With PBEsol, we obtain for Nb substituting for Pt (11-fold site) in Pt2Si (space group P31m) (1 in 18) a substitution energy E_sub of 0.1 eV.
Calculations on a (1 0 0) slab of ordered Ga0.2Al0.8N (space group I-4) (film 7.0 angstroms in thickness) with PBEsol+D3(BJ) (remark: doubtful: it includes the strain energy of another functional's geometry) yield a γ_surf of 4.7 J/m^2.
With LDA, we obtain for the (11-20) surface of KCrOsO6 (space group P312) (5.1 Å film) (remark: not the ground state) an ionisation energy of 5.7 eV.
Calculations on CsMgAgS2 (space group Cmme) with optB88-vdW yield a ΔEf of -1.2 eV/atom.
Calculations on a (10-10) slab of Sc2Co3Al (around 9 Å in thickness, indices relative to the ordered structure's axes, outermost Co exchanged for Ir) with r2SCAN yield a net magnetization of 0.5 μB/atom.
With rVV10, we obtain for NpAl3 (space group Pm-3m) a computed energy gap between occupied and unoccupied states of 0.000 eV.
Calculations on a (110) slab of RhCo (roughly 9 Å in thickness, corresponding to a {100} face of the cubic parent) with HISS (remark: doubtful) yield a work function φ of 4.1 eV.
Calculations on Pd12Ag3Cu (space group P4/mmm) with r2SCAN+SOC yield a mean density of states in a window of roughly ±0.4 eV centred on EF of 0.915 states/eV per atom.
Calculations on rock-salt LaTe (space group Fm-3m) with PET-MAD-S 1.6 (machine-learned potential) yield a single-crystal elastic constant C11 of 142.1 GPa, a single-crystal elastic constant C12 of 17.78 GPa and a single-crystal elastic constant C44 of -0.48 GPa.
Calculations on MnFe3Co (space group Imm2) with PBEsol (remark: doubtful) yield a mean density of states in a window of roughly ±0.2 eV centred on EF of 1.262 states/eV per atom, a spin polarization near the Fermi level of -18.73 % and a maximum atom-resolved spin moment of 1.435 μ_B.
With LDA, we obtain for the (0001) surface of Pd3NiSb8 (space group R-3) (7.4 Å film) a mean density of states in a window of roughly ±0.2 eV centred on EF of 0.696 states/eV per atom.
With HSE06, we obtain for BaV2O6 (space group C2/m) a computed minimum direct band gap of 4.500 eV.
Calculations on an isolated sheet of SiAs2 with HSE06 yield an ionisation energy of 5.8 eV.
Calculations on a (10-10) slab of Mo2GaC (~8 Å thick, outermost Ga replaced by In) with HISS yield a computed electronic band gap of 0.0 eV.
With r2SCAN, we obtain for Al3GaSe2S2Te2 (space group P1) a D_calc of 3.817 g cm⁻³, an a-axis length of 7.209 Å, a b-axis length of 7.211 Å, a unit-cell parameter c of 7.220 Å, a mean Ga–neighbor distance (4 nearest neighbors) of 2.429 Å and a mean Al–neighbor distance (4 nearest neighbors) of 2.422 Å.
Calculations on Ni6ZnGa8 (space group R-3) with HSE06 yield a computed electronic band gap of 0.0 eV.